Q: What does G0W0 from r²SCAN, before the exciton give for the strontium magnesium nitride SrMg₂N₂ (P3̄m1)?
A: The theoretical band gap by G0W0, before the exciton is 3.41 eV.